When YAg3Sc2Se6 [C2/m] is calculated with r2SCAN, the mean Bader effective charge Q_B of Ag is 0.45 e, the mean Bader effective charge Q_B of Y is 1.96 e, the mean Bader effective charge Q_B of Sc is 1.81 e and the mean Bader effective charge Q_B of Se is -1.16 e.
We ran r2SCAN on Ca₁₁AlAs₉ [Iba2] and found that its mean Bader effective charge Q_B of Ca is 1.40 e, its mean Bader effective charge Q_B of Al is 1.83 e and its mean Bader effective charge Q_B of As is -1.92 e.
We ran r2SCAN on Co₃PdSb₈ [P2/m] and found that its mean Bader effective charge Q_B of Co is -0.24 e, its mean Bader effective charge Q_B of Pd is -0.53 e and its mean Bader effective charge Q_B of Sb is 0.16 e.
We ran r2SCAN on Ca₅Pd [Pnma] and found that its mean Bader effective charge Q_B of Pd is -3.42 e.
When Y₂RuAl [P4/mmm] is calculated with r2SCAN, the mean Bader effective charge Q_B of Y is 1.48 e, the mean Bader effective charge Q_B of Ru is -1.84 e and the mean Bader effective charge Q_B of Al is -1.12 e.
When La₂Mg₃Cu₉ [C222] is calculated with r2SCAN, the mean Bader effective charge Q_B of La is 1.40 e, the mean Bader effective charge Q_B of Mg is 1.50 e and the mean Bader effective charge Q_B of Cu is -0.81 e.
We ran r2SCAN+U on Na2TlPuCl8 [P2/m] and found that its mean Bader effective charge Q_B of Na is 0.89 e, its mean Bader effective charge Q_B of Tl is 1.42 e, its mean Bader effective charge Q_B of Pu is 2.09 e and its mean Bader effective charge Q_B of Cl is -0.66 e.
We ran r2SCAN+rVV10 on Tl₂Mn₂SbSe₆ [C2/m] and found that its mean Bader effective charge Q_B of Tl is 0.55 e, its mean Bader effective charge Q_B of Mn is 1.17 e, its mean Bader effective charge Q_B of Sb is 1.10 e and its mean Bader effective charge Q_B of Se is -0.76 e.